Mg2BrI3 (Pm, no. 6), two-dimensional (2D) nanosheet, 1 layer
functional: TASK
electron effective mass: 0.42 m₀

In2Ga2S3Se (Cm, no. 8)
functional: r2SCAN+D3(BJ)
electron effective mass: 0.19 m₀

NaAgF2 (R-3m, no. 166)
functional: LDA
electron effective mass: 0.90 m₀

SrThBr6 (Pmma, no. 51), two-dimensional (2D) nanosheet, 1 layer
functional: HISS
electron effective mass: 1.02 m₀

Sr2MgBiP (Cmc21, no. 36)
functional: r2SCAN
electron effective mass: 0.18 m₀

CoAlCl6 (C2, no. 5)
functional: HLE17
remark: doubtful
electron effective mass: 5.14 m₀

Sn5S8Se2 (C2/m, no. 12), two-dimensional (2D) nanosheet, 1 layer
functional: rVV10
remark: doubtful
electron effective mass: 0.44 m₀

Ga2BP3 (Cm)
functional: HSE06
electron effective mass: 0.31 m₀

CaAlAsO (P63mc, no. 186)
functional: r2SCAN
remark: doubtful
electron effective mass: 0.32 m₀

Li6Ba4TaNbN8 (C2)
functional: r2SCAN
remark: doubtful
electron effective mass: 1.00 m₀

As4O2SeS3 (Cm, no. 8)
functional: HSE06+D3
electron effective mass: 0.49 m₀

Na2PdCl6 (R-3, no. 148)
functional: LDA
electron effective mass: 1.81 m₀